HZO (space group Pc, #7), chromium replacing hafnium, polar orthorhombic phase, Hf and Zr in alternate (001) planes, charge +1, spin 1/2, about C1 symmetry, nucleus: O with 1 Cr at 1.86 Å and 2 Zr at 2.10 to 2.21 Å, 1.86 Å from the atom with the most spin | HSE06 (remark: may be spin-contaminated) | ¹⁷O HFC principal value Aii (lowest in magnitude): 4.44 MHz | intermediate-magnitude principal value of the ¹⁷O hyperfine tensor: 15.6 MHz | ¹⁷O A-tensor eigenvalue of largest magnitude: -18.2 MHz | core contribution to the ¹⁷O Fermi contact term: 2.29 MHz
GaAl7N8 (space group Cm, #8), palladium interstitial defect, alloy with an ordered atomic arrangement | HSE06 (remark: a lower state may be missing; this method missed its lab check) | lowest stable charge state: -2 e
hydroxylated m-HfO2(-111) with terminal and bridging OH coverages of 2.3 and 2.3 nm⁻², C atom (in C2H6In; bonded to 3 H and In; one of 2 alike) of the adsorbed product of the step O-H* + InMe3 → O-InMe2* + CH4, 0.76 nm⁻² coverage | r2SCAN ΔSCF on r2SCAN+rVV10 geometries (remark: not checked against measurements; the product may have lower forms) | C 1s core-level shift (CLS) referenced to C with 3 H and one In as bonded neighbors in the free TMIn molecule: -0.50 eV | ΔEIS(C 1s) relative to C bonded to 3 H and In in gaseous InMe3: 0.46 eV | screening part of the carbon 1s chemical shift, ref. C bound to 3 H and In in gaseous TMIn: -0.96 eV
niobium disilicide (space group P6_222, #180), O_i migration, direction of maximum diffusivity, which lies in the (001) plane | r2SCAN + harmonic transition-state theory (remark: not checked against measurements; reaching this path from the most stable site may cost more) | log₁₀[D(100 °C)/(m² s⁻¹)]: -14.3 | log₁₀[D(400 °C)/(m² s⁻¹)]: -11.0 | log₁₀[D(800 °C)/(m² s⁻¹)]: -9.4 | effective activation energy of diffusivity, −kB d(ln D)/d(1/T), at 400 °C: 0.56 eV | log10 of the diffusion pre-exponential factor D0 (m²/s) at 400 °C: -6.9
amorphous In-Ga-O with In:Ga = 2:1, O atom (bonded to 3 Ga; 2.70 Å from the defect) at an O vacancy holding one H (charge +1; as H on metal; the missing O was bonded to 2 In and 2 Ga; nearest metals Ga at 1.8 Å, Ga at 2.6 Å, In at 2.7 Å, Ga at 3.5 Å and Ga at 3.5 Å) | LAK on r2SCAN geometries (remark: such values missed their lab check; a learned potential made the glass; includes a lasting rearrangement of the glass) | C_Q(¹⁷O): 4.78 MHz
ZrN (space group Fm-3m), in shear on (111) along [1-10], other stresses relaxed | r²SCAN | interatomic distance of the most elongated Zr-N neighbor pair at 17.5% applied shear strain: 2.462 angstrom | interatomic distance of the most elongated Zr-N neighbor pair at 21% applied shear strain: 2.510 angstrom | interatomic distance of the most elongated Zr-N neighbor pair at 24.5% applied shear strain: 2.566 angstrom | interatomic distance of the most elongated Zr-N neighbor pair at 28% applied shear strain: 2.630 angstrom | interatomic distance of the most elongated Zr-N neighbor pair at 31.5% applied shear strain: 2.705 angstrom
low quartz (silica), technetium replacing silicon, spin magnetic moments of 4 and 3 μB in charge states -1 and -2, respectively | r²SCAN (remark: this method missed its lab check) | (-/2-) charge transition level above the VBM: 6.21 eV | (-/2-) charge transition level below the CBM: 0.40 eV
Si2N2O (space group Cmc21), P on Si's site, net spin 1 μB at charge 0 and 0 μB at charge -1 | r²SCAN (remark: one charge is never the lowest (negative U); it has rearranged away from the named sites; such values missed their lab check) | ΔE_rel at q = 0, initial geometry q = -1: 2.33 eV | ΔE_rel at q = -1, initial geometry q = 0: 2.35 eV
P_ad on the (100) face of Rh, lowest-energy site at a coverage of 1.7 P/nm² | rev-vdW-DF2 | height of P relative to the top atomic plane of the clean surface: 1.28 angstrom | P–Rh NN distance: 2.30 angstrom | q_Bader(P): 0.11 e
the intermediate in the aqueous cleavage of the Si-Si bond of Si(SiH3)F2-SiH3 (a cluster model of silicon) by water, 4 further explicit waters, in pure water, associative path; at this point: adduct | ωB97M-V/SMD//B3LYP-D4 | WBI of the Si–Si bond to the leaving group: 0.92 | q_IAO(central Si): 1.17 e | IAO charge on the leaving Si: 0.31 e | Wiberg bond index of the newly formed Si–O bond: 0.66
monoclinic zirconia (space group P2_1/c, #14), cobalt replacing zirconium, charge -2, spin 3/2, about C1 symmetry, nucleus: Co with 6 O at 2.06 to 2.32 Å, part of the defect and with the most spin | DD-PBE0 on HSE06 geometries (remark: transition-metal guests' couplings missed their lab check; the orbital term is left out, and may be large) | A_iso(⁵⁹Co): -171 MHz | b(⁵⁹Co) (defined by A∥ = a + 2b): 15.9 MHz
amorphous In-Zn-O with In:Zn = 1:5, Zn atom (neighbours O at 1.94, 1.97, 1.97 and 1.99 Å; nearest metal Zn at 2.76 Å; 2.33 Å from the defect) at interstitial H (charge +1; as a hydroxyl; nearest metals Zn at 2.3 Å, Zn at 2.3 Å, Zn at 2.6 Å, Zn at 2.6 Å and Zn at 2.7 Å) | LAK on r2SCAN geometries (remark: such values missed their lab check; a learned potential made the glass) | zinc-67 quadrupolar coupling C_Q: 13.6 MHz | EFG tensor asymmetry: 0.64
non-crystalline In–Ga–Zn oxide with [In]:[Ga]:[Zn] = 5:1:3, Zn atom (bonded to 3 O and 1 H; to 4 O without the defect; 1.73 Å from the defect) at an O vacancy holding one H (charge +1; as H on metal; the missing O was bonded to 2 In and 2 Zn; nearest metals Zn at 1.9 Å, Zn at 2.0 Å, In at 2.2 Å, In at 2.4 Å and Ga at 3.3 Å) | LAK on r2SCAN geometries (remark: such values missed their lab check; a learned potential made the glass) | zinc-67 quadrupolar coupling C_Q: 19.8 MHz
niobium trialuminide (space group I4/mmm, #139), vacancy-mediated migration of vanadium, Al-site substitutional–vacancy pair, vacancy also on the Al site | r²SCAN | Bader charge on V in the most stable configuration: 0.40 e | magnetic moment of the vanadium atom in the minimum-energy configuration: 0 Bohr magnetons | relaxation volume Ω_rel of the lowest-energy state: -3.2 Å3 | d_min(V-Nb) in the lowest-energy configuration: 2.68 angstrom | d_min(V-Al) in the lowest-energy configuration: 2.79 angstrom
CCHC(O)O* fragmentation step giving CHC* + CO2* on an Pt(111) slab | optB88-vdW//rev-vdW-DF2 (remark: the same calculation in rev-vdW-DF2 missed its lab check) | activation energy (Ea) relative to the adsorbed reactant state: 0.98 eV
InGaZnO4 (amorphous), reaction Zn-O + NH3 → Zn-NH2 + H-O of one molecule with one Zn-O bond, at one 1.95 Å bond picked for a low transition state and for a low product, with the attacked Zn bonded to 4 O, and the leaving O to 2 Zn, 1 Ga and 1 In at angles of 90°, 104° and 157° to the bond | transition-state theory on r2SCAN+rVV10 (remark: not checked against measurements; a learned potential made the glass; other bonds change too; may be several orders of magnitude too high; the search is unsure in glasses with a metal; rough, as the saddle's unstable mode wasn't resolved; the attacked bond doesn't fully break; a higher saddle may lie on the way; no tunnelling or back reaction) | base-10 logarithm of the per-bond reaction rate in s⁻¹ under equilibrium with the gas phase (p = 1 bar, T = 25 °C): -0.6
TiTaN2 (space group I41/amd), Rh on Ti's site, an ordered alloy | RPBE on r2SCAN geometries (remark: not checked against measurements) | dissolution energy of Rh with elemental bulk Rh and Ti as reference states: 4.27 eV
α-alumina (space group R-3c, #167), complex of fluorine replacing oxygen and carbon replacing aluminum, charge +1, spin 1/2, about C1 symmetry, nucleus: F with 3 Al at 1.85 to 2.11 Å, part of the defect, 2.97 Å from the atom with the most spin | PBEsol on HSE06 geometries | local spin population from Voronoi analysis: 0.002 electrons
F on O's site in amorphous Ga-Zn oxide (Ga:Zn = 1:2), charge -1, as a fluoride ion, with two electrons trapped near it, with F bonded to Ga at 1.86 Å, Zn at 2.08 Å | r²SCAN (remark: a learned potential made the glass) | ω_max of the defect (harmonic, host fixed): 470 cm^-1 | Bader charge of that F: -0.79 e
aqueous cleavage of the Ge-Ge bond of GeH3-GeH3 (a cluster model of germanium) by NH2O⁻, direct mechanism with no adduct intermediate, 3 additional explicit waters, etchant concentration 1 mol/L | r2SCAN-D4/SMD//B3LYP-D4 (remark: this method missed its lab check) | Gibbs free energy of the reactant complex relative to the separated reactants at 25 °C: 26.6 kJ/mol | ΔG(INT) relative to isolated reactants (bond cleaved, new group on central atom, T = 25 °C): 78.0 kJ/mol | G_rel of the second TS (H transfer and Ge–O bond formation, 25 °C, zero at the isolated reactants): 107.3 kJ/mol | ΔG of the product complex vs. separated reactants (25 °C): 37.9 kJ/mol
Ru(10-10) + 6.5 H/nm² (adsorbed on the bare surface), removal of one surface atom as Ru(g), 0.92 nm^2 surface supercell | RPBE//r2SCAN+rVV10 (remark: not checked against measurements; an upper bound; its electronic state is in doubt; r2SCAN+rVV10's magnetism here may be an artefact) | minimum removal energy over the sites sampled, any ligands coming from the surface: 6.96 eV
iridium (space group Fm-3m, #225), (3 3 -1) surface plane, off-cut from (110), not reconstructed | RPBE on rescaled PBEsol geometries (remark: not checked against measurements) | surface formation energy: 2.45 J/m2
reactant complex of the gas-phase oxidative addition Ir(C2H4)(acac) + HI → IrH(C2H4)(acac)I, singlet; acac: acetylacetonate | ωB97X-D3(BJ) | I–H distance (bond broken in the reaction): 1.62 angstrom | Mayer bond index of the I-H bond that the reaction cleaves: 0.93 | separation of the iridium and iodine atoms between which the reaction forms a bond: 2.54 angstrom | Mayer bond order of the Ir–I bond formed in the reaction: 0.73 | separation of the iridium and hydrogen atoms between which the reaction forms a bond: 3.33 angstrom | Mayer bond order of the Ir–H bond formed in the reaction: 0.03
Nb(110) + 19.6 N/nm² (adsorbed on the bare surface), reaction 1/2 N2(g) → N(surface), 0.92 nm^2 surface supercell | rev-vdW-DF2//r2SCAN+rVV10 (remark: r2SCAN+rVV10 missed its lab check) | average reaction energy from zero to this coverage: -2.49 eV | average reaction energy from 13.0 per nm² to this coverage: -2.22 eV